{"compound": "AlCl2(iPr-amd) adsorbed on Al-terminated NiAl(100)", "system": "iPr-amd: N,N'-diisopropylacetamidinate", "method": "rev-vdW-DF2", "remark": "this method missed its lab check on binding energies", "harmonic Gibbs free energy of adsorption at 10 Pa and 200 °C [eV]": -1.01, "harmonic Gibbs free energy of adsorption at 10 Pa and 300 °C [eV]": -0.67, "harmonic Gibbs free energy of adsorption at 10 Pa and 400 °C [eV]": -0.33}
{"compound": "O vacancy with added SH near the interface of amorphous SiO2 on amorphous InGaZnO4", "system": "within non-crystalline InGaZnO4, 0.8 Å from interface no. 1", "method": "HSE", "remark": "one site in one model; a lower structure may be missing; the passivant doesn't stay bonded at the defect; includes a wider rearrangement of the stack; an unsure charge correction; not checked against measurements", "passivation reaction energy (negative if exothermic) exchanging atoms with orthorhombic S8 and H2 molecules (Fermi level at mid-gap of amorphous InGaZnO4) [eV]": -2.97, "energy change on passivation from H2S, evolving 1/2 H2, with the Fermi level at midgap of amorphous InGaZnO4 (exothermic < 0) [eV]": -2.54}
{"compound": "a-HfO2 dosed with 5.0 HCl per nm², starting from the bare surface", "system": "recoil ejection of HfCl3 from the surface, E_kick = 11.77 eV away from the surface along its normal, on HfCl3 as a whole incl. bridging ligands, single run, 3 Hf-O and 2 Cl-Hf anchoring bonds, Hf 2.27 Å below the topmost atom, 1.19 nm² cell, 0 K, fragment tracked as kicked atoms with attached ligands, dissociated ones removed", "method": "r2SCAN molecular dynamics", "remark": "may be off, as the trajectory didn't conserve energy well; a learned potential made the glass", "Δz_frag at t = 19.3 fs [Å]": 0.53, "Δz_frag at t = 40.3 fs [Å]": 1.02, "Δz_frag at t = 66.97 fs [Å]": 1.52, "Δz_frag at t = 98.47 fs [Å]": 2.00, "Δz_frag at t = 137.47 fs [Å]": 2.51, "Δz_frag at t = 183.97 fs [Å]": 3.01}
{"compound": "gaseous Ti(C5Me5)H3", "system": "name: trihydrido(pentamethylcyclopentadienyl)titanium", "method": "PBE0-D3(BJ)//ωB97X-D3(BJ)", "remark": "not checked against measurements", "ionization energy without geometry relaxation [eV]": 8.31, "ionization energy (adiabatic, cation rearranged) [eV]": 7.00, "vertical electron affinity [eV]": 0.52, "adiabatic electron affinity [eV]": 0.98, "anion vertical electron detachment energy (VEDE) [eV]": 1.20}
{"compound": "hydroxylated bixbyite In2O3(111), OH_br density = 3.4 nm⁻² (br = bridging)", "system": "reaction O-GaMe2* + H2O → O-GaMe(OH)* + CH4 (co-reactant's ligand exchange; following O-H* + GaMe3 → O-GaMe2* + CH4; the grafted Ga is bonded to one O and one OH of the surface), surface supercell of 1.78 nm²", "method": "RPBE//r2SCAN+rVV10", "remark": "r2SCAN+rVV10 missed its lab check on barriers; the barrier may be largely the molecule's release from another site", "ΔE‡ (largest minimum-to-saddle-point energy rise) [eV]": 1.34, "TS energy vs. separated reactants [eV]": 0.91, "back-reaction barrier (largest minimum-to-saddle climb) [eV]": 0.78}
{"compound": "hexagonal GaN", "system": "Zn(Ga)-Vac(N) pair, charge +1, spin 1/2, about Cs symmetry, nucleus: Zn with 3 N at 1.95 to 1.96 Å, part of the defect, 3.5 Å from the atom with the most spin", "method": "PBEsol on HSE06 geometries", "remark": "this charge is never the stable one", "zinc-67 nuclear quadrupole coupling constant (NQCC) [MHz]": 65.4, "∫(ρ↑ − ρ↓) dV over the atom's Voronoi cell [electrons]": 0.084}
{"compound": "MgO", "space_group": "Fm-3m", "system": "B(Mg)-H(i) pair, charge +1, spin 1/2, about Cs symmetry, nucleus: O with 1 B at 1.47 Å and 4 Mg at 2.12 to 2.24 Å, 1.47 Å from the atom with the most spin", "method": "PBEsol on HSE06 geometries", "remark": "this charge is never the stable one", "a_iso(¹⁷O) [MHz]": -18.5, "¹⁷O anisotropic hfi parameter (A∥ − a)/2 [MHz]": -4.99, "¹⁷O nuclear quadrupole coupling e²Qq/h [MHz]": -4.12, "∫(ρ↑ − ρ↓) dV over the atom's Voronoi cell [electrons]": 0.030}
{"compound": "the reaction CH3CH2I* → CH2CH2I* + H* on Ru(0001) precovered with 2.0 CH2CHCHCH2 per nm²", "system": "1.02 nm² cell", "method": "rev-vdW-DF2", "remark": "not checked against measurements; an adsorbed state may be short-lived", "energy of reaction with all species adsorbed separately [eV]": 0.23}
{"compound": "beta-Ga2O3", "space_group": "C2/m", "system": "Zr(Ga)-H(i) pair, charge 0, at a 6-fold site of Ga, Cs symmetry, local vibrational mode: the 3rd highest of 3", "method": "r²SCAN", "harmonic frequency shift on replacing the defect's hydrogen with deuterium [1/cm]": -312.4, "ν(H)/ν(D) (harmonic, H → D at the defect)": 1.369}
{"compound": "α-cristobalite SiO2(101) with 4.9 single silanols per nm²", "system": "reaction O-InMe2* + H2Se → O-InMe(SeH)* + CH4 (co-reactant's ligand exchange; following O-H* + InMe3 → O-InMe2* + CH4; the grafted In is bonded to one O and one OH of the surface), 1.63 nm² cell", "method": "HSE06-D3(BJ)//r2SCAN+rVV10 with a CCSD(T) cluster correction", "remark": "r2SCAN+rVV10 missed its lab check on barriers", "E_act (adsorbed reactants → TS) [eV]": 0.94, "energy of the transition state with respect to the infinitely separated reactants [eV]": 0.51, "Ea,rev (from adsorbed products) [eV]": 2.08}
{"compound": "pristine Cu(111) surface", "system": "reaction MoF6 → MoF5* + F* (dissociative adsorption), surface supercell of 0.88 nm²", "method": "r2SCAN+rVV10", "remark": "its electronic state is in doubt", "q_Bader of the reacting Mo atom at the TS [e]": 2.41, "q_Bader of the reacting F atom at the TS [e]": -0.71}
{"compound": "amorphous phase of In-Ga-Zn-O with 2:1:1 cation stoichiometry", "system": "O atom (bonded to 1 In, 1 Ga and 1 Zn; to 2 In, 1 Ga and 1 Zn without the defect; 3.42 Å from the defect) at an O vacancy with one H 3.7 Å away (charge -1; as H on metal; the missing O was bonded to 1 In, 1 Ga and 1 Zn; the metals nearest to the vacant site are In at 2.2 Å, In at 2.6 Å, Ga at 3.3 Å, Zn at 3.6 Å and Ga at 3.8 Å)", "method": "LAK on r2SCAN geometries", "remark": "such values missed their lab check; a learned potential made the glass; it may ionize in a larger cell; metals trap two of the electrons, and in HSE06 such forms are almost never as stable as charge +1; includes a lasting rearrangement of the glass", "C_Q(¹⁷O) [MHz]": 3.20}
{"compound": "amorphous phase of In-Ga-Zn-O with 2:3:1 cation stoichiometry", "system": "In atom (neighbours O at 2.04, 2.09, 2.09 and 2.20 Å; H at 2.08 Å; nearest metal In at 3.16 Å; 2.08 Å from the defect) at an O vacancy holding one H (charge 0; as H on metal; the missing O was bonded to 3 In; nearest metals In at 2.0 Å, In at 2.1 Å, Ga at 2.4 Å, In at 2.6 Å and Ga at 3.1 Å)", "method": "r²SCAN", "remark": "a learned potential made the glass; it may ionize in a larger cell; this form is never the stable one in HSE06", "spin-up minus spin-down s-electron count in the atomic PAW sphere [electrons]": 0.003, "p-projected spin density integrated over the atomic PAW sphere [electrons]": 0.002, "on-site d spin population (PAW sphere) [electrons]": 0.001}
{"compound": "rutile-structured TiO2 with Ti-site co-substitution of 3 V and 1 Li per 16-f.u. supercell", "system": "stress-free P1 structure, lowest-energy arrangement identified", "method": "GGA-PBEsol", "remark": "not checked against measurements", "lowest zone-centre optical mode frequency (48-atom cell, LO–TO splitting neglected) [1/cm]": 61, "highest Γ-point optical phonon frequency (48-atom cell, without LO-TO splitting) [1/cm]": 923}
{"compound": "the gas-phase dissociative electron attachment e⁻ + TaO(OH)(OtBu)2 → TaO(OtBu)2⁻ + OH", "method": "B2GP-PLYP-D3(BJ)//ωB97X-D3(BJ)", "remark": "not checked against measurements", "thermochemical onset at 0 K [eV]": 4.54}
{"compound": "wurtzite AlN", "space_group": "P63mc", "system": "vacancy of Al next to a vacancy of N, net spin 1 μB at charge -1 and 0 μB at charge -2", "method": "HSE", "remark": "the carrier changes its orbital on the way; from an extrapolated curve; such barriers missed their lab check, and real ones can be far lower", "classical h⁺ capture barrier (CCD curve crossing, q_initial = -2) [eV]": 0.68}
{"compound": "amorphous phase of In-Ga-Zn-O with 4:1:1 cation stoichiometry", "system": "O atom (bonded to 2 In, 1 Ga and 1 Zn; 3.95 Å from the defect) at interstitial H (charge +1; as a hydroxyl; nearest metals In at 2.6 Å, In at 2.7 Å, In at 2.7 Å, In at 3.0 Å and In at 3.1 Å)", "method": "LAK on r2SCAN geometries", "remark": "such values missed their lab check; a learned potential made the glass", "C_Q(¹⁷O) [MHz]": 3.67}
{"compound": "4H-SiC(0001) slab whose top-layer Si atoms are each capped with a single H", "system": "etch step (*C)3Si• + Cl2(g) → (*C)3SiCl + Cl(g) (the dangling bond taking Cl from Cl2), in-plane cell area of 0.98 nm²", "method": "RPBE//r2SCAN+rVV10", "remark": "r2SCAN+rVV10 missed its lab check on barriers; no saddle was found; on the hexagonally stacked one of this polytype's two terraces; semilocal DFT tends to lower or remove radicals' barriers", "effective activation energy Ea,eff (largest rise from any state to any subsequent state, desorption included) [eV]": 0.11}
{"compound": "gas-phase ligand exchange Cu(P(CH3)3)(acac) + Zn(C2H5)2 → Cu(P(CH3)3)(C2H5) + Zn(C2H5)(acac)", "system": "acac: acetylacetonate", "method": "transition-state theory with Eckart tunneling on r2SCAN-D4//ωB97X-D3(BJ)", "remark": "not checked against measurements; a lower saddle may exist; overstated, as the saddle lies below the reactants; another path may be far faster", "log₁₀ of the second-order rate constant (cm³ molecule⁻¹ s⁻¹) in the infinite-pressure limit at 100 °C": -14.1, "log₁₀ of the second-order rate constant (cm³ molecule⁻¹ s⁻¹) in the infinite-pressure limit at 200 °C": -14.7, "log₁₀ of the second-order rate constant (cm³ molecule⁻¹ s⁻¹) in the infinite-pressure limit at 300 °C": -15.1, "log₁₀ of the second-order rate constant (cm³ molecule⁻¹ s⁻¹) in the infinite-pressure limit at 400 °C": -15.4}
{"compound": "molecule of O2 occupying an interstice in an amorphous oxide of In and Ga in the atomic ratio 1:5", "system": "adjacent to a void, where the 0 charge state is a spin-triplet O2 molecule with one O coordinated to In at 2.55 Å and the other to no cation", "method": "DD-PBE0", "remark": "a learned potential made the glass; not checked against measurements, and a related check on crystals missed; one site in one model; includes a lasting rearrangement of the glass", "E_CBM - E(0/−2) [eV]": 1.45, "E_CBM - E(0/−1) [eV]": 1.64}
{"compound": "hydroxylated α-Al2O3(0001) surface with 15.3 bridging OH groups per nm²", "system": "band of the Mo-O stretch of O bonded to Al and Mo (one mode per cell) at the reacting site after the step O-MoCl4* + H2O → O-MoCl3(OH)* + HCl (earlier: MoCl5 binds at O-H and loses Cl as HCl), simulation cell of 1.4 nm²", "method": "rev-vdW-DF2", "remark": "not checked against measurements; the product may have lower forms", "infrared band strength per cell for out-of-plane polarisation [km/mol]": 83}
{"compound": "the reaction cyclo[C(CH3)CH(O)CHCCH]* + O* → cyclo[C(CH3)CCCHCH(O)]* + OH* on Ir(100)", "method": "rev-vdW-DF2", "breaking C-H bond distance at the TS [Å]": 1.40, "length of the forming H-O bond in the transition state [Å]": 1.40, "abs(ν_imag) at the TS, rigid slab [1/cm]": 1617, "total net Bader charge of the adsorbed species in the TS geometry [e]": -1.46, "ZPE(TS) − ZPE(reactant state) [eV]": -0.13}
{"compound": "protonolysis reaction Zn(C2H5)(OH)(g) + H2O(g) → Zn(OH)2(g) + C2H6(g)", "method": "r2SCAN-D4//ωB97X-D3(BJ)", "enthalpy change of the reaction at 298 K [kJ/mol]": -54.3}
{"compound": "step from cyclo[C(O)CH2CH2CCHCH2CH2CH]* and O* (initial state) to cyclo[C(O)CCH2CH2CHCCH2CH2]* and OH* (final state) on the Pt(111) facet", "method": "rev-vdW-DF2", "remark": "not checked against measurements", "energy of reaction with all species adsorbed separately [eV]": -0.08}